Computed values

We ran HSE06 on C₁₂H₈BrF₃N₂O₃ (#2) and found that its calculated band gap is 3.03 eV.
When LiTl₃Te₂S₆ (#12) is calculated with HSE06, the calculated band gap is 0.64 eV.
We ran HSE06 on CsHIF₇ (#2) and found that its calculated band gap is 6.44 eV.
When Ba₂SrNp₃N₈ (#160) is calculated with HSE06, the calculated band gap is 1.80 eV.
We ran HSE06 on Ni₂RhS₄ (#74) and found that its calculated band gap is 0.00 eV.
When rubidium tellurate (#40) is calculated with r2SCAN, the calculated band gap is 3.49 eV.
When C₈H₅NiS₃Se₂ (#4) is calculated with r2SCAN+rVV10, the calculated band gap is 0.58 eV.
We ran HSE06 on RbNa(SH)₂ (#87) and found that its calculated band gap is 4.44 eV.
When C6H6CdN4 (P-1) is calculated with r2SCAN+rVV10, the calculated band gap is 4.73 eV.
We ran HSE06 on Ca₃RuN₃ (#63) and found that its calculated band gap is 0.80 eV.
When SrMgCu (#12) is calculated with r2SCAN, the calculated band gap is 0.00 eV.
When Na₂SiAs₂ (#72) is calculated with HSE06, the calculated band gap is 1.29 eV.